Calculated properties

formula	space group	functional	result
Cd2ZnMg2O5	Imm2, no. 44	r2SCAN meta-GGA	mean Cd–neighbor distance (4 nearest neighbors) 2.192 Å
Mg2CdZnSe4	Cm	HSE06 hybrid DFT	mean Cd–neighbor distance (4 nearest neighbors) 2.636 Å; mean Mg–neighbor distance (4 nearest neighbors) 2.575 Å
Cd4SSe2Te	Cm, no. 8	HSE06 hybrid DFT	mean Cd–neighbor distance (4 nearest neighbors) 2.680 Å
CdSnPAs	Cc	HSE06 hybrid DFT	mean Cd–neighbor distance (4 nearest neighbors) 2.622 Å
BeCd3Te4	Cm	r2SCAN meta-GGA	mean Cd–neighbor distance (4 nearest neighbors) 2.819 Å; mean Be–neighbor distance (4 nearest neighbors) 2.551 Å
Cd2ZnPbSe2Te2	Cm, no. 8	DFT (PBEsol)	mean Cd–neighbor distance (4 nearest neighbors) 2.769 Å; mean Zn–neighbor distance (4 nearest neighbors) 2.518 Å
KMgCdInSe2S2	C2	r2SCAN meta-GGA	mean Cd–neighbor distance (4 nearest neighbors) 2.651 Å; mean Mg–neighbor distance (4 nearest neighbors) 2.556 Å
Zn4Cd2S2TeSe3	C2, no. 5	r2SCAN meta-GGA	mean Cd–neighbor distance (4 nearest neighbors) 2.591 Å
ZnCd2MgSe4	Cm, no. 8	HSE06 hybrid DFT	mean Cd–neighbor distance (4 nearest neighbors) 2.638 Å; mean Mg–neighbor distance (4 nearest neighbors) 2.591 Å
HgCd3SSeTe2	Cm, no. 8	r2SCAN meta-GGA	mean Cd–neighbor distance (4 nearest neighbors) 2.722 Å; mean Hg–neighbor distance (4 nearest neighbors) 2.747 Å
HgCd3S3Se	Pm, no. 6	HSE06 hybrid DFT	mean Cd–neighbor distance (4 nearest neighbors) 2.575 Å
Cd3ZnSe4	Cm	HSE06 hybrid DFT	mean Cd–neighbor distance (4 nearest neighbors) 2.649 Å
Zn2Cd2Se3Te	C2, no. 5	HSE06 hybrid DFT	mean Cd–neighbor distance (4 nearest neighbors) 2.701 Å
AlCd2NaSe3S	Cm, no. 8	r2SCAN meta-GGA	mean Cd–neighbor distance (4 nearest neighbors) 2.641 Å
Pt2CdZnMg2O8	Imm2, no. 44	r2SCAN meta-GGA	mean Cd–neighbor distance (4 nearest neighbors) 2.135 Å
Cd3MgSeTe3	Cm, no. 8	r2SCAN meta-GGA	mean Cd–neighbor distance (4 nearest neighbors) 2.790 Å
Zn3Cd2SSe4	Cm, no. 8	HSE06 hybrid DFT	mean Cd–neighbor distance (4 nearest neighbors) 2.620 Å
CdZn3Mg2Se4Te2	P1, no. 1	DFT (PBEsol)	mean Cd–neighbor distance (4 nearest neighbors) 2.672 Å
Cd3SSe2	Cc, no. 9	r2SCAN meta-GGA	mean Cd–neighbor distance (4 nearest neighbors) 2.619 Å
HgCd3MgSeTe4	Cm, no. 8	HSE06 hybrid DFT	mean Cd–neighbor distance (4 nearest neighbors) 2.808 Å; mean Mg–neighbor distance (4 nearest neighbors) 2.790 Å
CdZnCa4As4	Cm, no. 8	r2SCAN meta-GGA	mean Cd–neighbor distance (4 nearest neighbors) 2.703 Å; mean Zn–neighbor distance (4 nearest neighbors) 2.599 Å
Cd2ZnMgTe4	Amm2, no. 38	r2SCAN meta-GGA	mean Cd–neighbor distance (4 nearest neighbors) 2.832 Å